Simulation summary

Calculations on a recoil event initiated on the aluminum sublattice of AlSb [F$\bar{4}$3m] (4-fold coordinated by Sb, 144 atoms in the cell, 0 K, knock-on direction ≈3° from [111] and 3° from an outward bond vector, Sb atom 2.7 Å ahead and 0.1 Å off that line, one run with recoil energy 13.1 eV) with PBEsol on r2SCAN geometries (remark: not checked against measurements) yield a trajectory maximum of E$_{pot}$ − E$_{pot}$(perfect crystal) of 10.91 eV.
Calculations on a recoiling B atom in BN (hexagonal BN structure, bonded to 3 N, 192-atom cell at 0 K, at r2SCAN+rVV10's lattice, kicked along [0.82 0.18 -1 0.92], 69° from pointing at a bonded neighbour, on a line that passes 0.7 Å from the B atom 4.3 Å ahead, one trajectory after a recoil of 35.7 eV) with r2SCAN molecular dynamics yield a potential energy relative to the perfect crystal at 2.23 fs of 2.90 eV, a potential energy relative to the perfect crystal at 3.13 fs of 4.78 eV, a potential energy relative to the perfect crystal at 4.53 fs of 7.78 eV, a potential energy relative to the perfect crystal at 7.01 fs of 12.42 eV, a potential energy relative to the perfect crystal at 10.33 fs of 16.34 eV and a potential energy relative to the perfect crystal at 15.37 fs of 21.34 eV.
With r2SCAN, we obtain for a recoil event initiated on the oxygen sublattice of SiO$_2$ (α-quartz type, 2-fold Si coordination, 180 atoms per supercell, 0 K, a single 51.4 eV knock-on event about 3° off the compression direction of one of the atom's bonds, at 3° to the vector to a bonded atom and 71° to the c axis, aimed 0.1 Å wide of the Si atom 1.6 Å downrange) (remark: not checked against measurements; the pseudopotentials are a few % off in the closest collision) a trajectory maximum of E$_{pot}$ − E$_{pot}$(perfect crystal) of 38.45 eV.
With r2SCAN molecular dynamics, we obtain for a recoil event initiated on the phosphorus sublattice of InP [F$\bar{4}$3m] (E$_{PKA}$ = 14.3 eV, one run, T = 0 K, 144 atoms, CN = 4 (In), initial velocity along [-0.2 -1 -0.57], 29° off the PKA→bonded neighbor vector, impact parameter b = 1.2 Å to In 2.2 Å ahead) a potential energy relative to the perfect crystal at 3.59 fs of 0.66 eV, a potential energy relative to the perfect crystal at 6.06 fs of 2.02 eV, a potential energy relative to the perfect crystal at 8.69 fs of 4.28 eV, a potential energy relative to the perfect crystal at 11.67 fs of 6.93 eV, a potential energy relative to the perfect crystal at 17.19 fs of 6.82 eV and a potential energy relative to the perfect crystal at 26.14 fs of 4.47 eV.
Calculations on a recoil event initiated on the gallium sublattice of GaP [F$\bar{4}$3m] (4-fold coordinated by P, 144 atoms in the cell, 0 K, knock-on direction ≈3° from [111] and 3° from an outward bond vector, P atom 2.4 Å ahead and 0.1 Å off that line, one run with recoil energy 14.3 eV) with r2SCAN molecular dynamics yield a potential energy relative to the perfect crystal at 58.6 fs of 10.52 eV, a potential energy relative to the perfect crystal at 86.92 fs of 10.78 eV, a potential energy relative to the perfect crystal at 131.08 fs of 12.16 eV, a potential energy relative to the perfect crystal at 193.7 fs of 10.81 eV, a potential energy relative to the perfect crystal at 292.82 fs of 10.15 eV and a potential energy relative to the perfect crystal at 433.69 fs of 10.05 eV.
With r2SCAN molecular dynamics, we obtain for a recoil event initiated on the sulfur sublattice of MoS$_2$ (2H polytype (3 Mo neighbours), 150-atom box at 0 K on the r2SCAN+rVV10 lattice, knock-on aimed ~3° off one bond, into its partner, 3° from head-on at a bonded neighbour, 47° from the c axis, clearing the Mo atom 2.4 Å ahead by 0.1 Å, single 24.8 eV knock-on run) a potential energy relative to the perfect crystal at 39.83 fs of 9.24 eV, a potential energy relative to the perfect crystal at 58.65 fs of 15.53 eV, a potential energy relative to the perfect crystal at 91.55 fs of 17.73 eV, a potential energy relative to the perfect crystal at 132.01 fs of 17.77 eV, a potential energy relative to the perfect crystal at 197.03 fs of 16.34 eV and a potential energy relative to the perfect crystal at 298.85 fs of 11.66 eV.
Calculations on a recoil event initiated on the aluminum sublattice of AlAs [F$\bar{4}$3m] (E$_{PKA}$ = 22.6 eV, one run, T = 0 K, 144 atoms, CN = 4 (As), initial velocity along [-1 -0.72 0.65], 11° off the PKA→bonded neighbor vector, impact parameter b = 0.5 Å to As 2.4 Å ahead) with HSE06 on r2SCAN geometries (remark: not checked against measurements) yield a trajectory maximum of E$_{pot}$ − E$_{pot}$(perfect crystal) of 18.85 eV.
Calculations on a recoil event initiated on the aluminum sublattice of AlN [P6$_3$mc] (wurtzite, coordinated by 4 N, 192-atom supercell at 0 K, recoil direction about 3° from [0001] and 3° from the direction to a bonded neighbor, impact parameter 0.1 Å with the N atom 1.9 Å ahead, single trajectory at a recoil energy of 106 eV) with PBEsol on r2SCAN geometries (remark: not checked against measurements) yield a trajectory maximum of E$_{pot}$ − E$_{pot}$(perfect crystal) of 69.97 eV.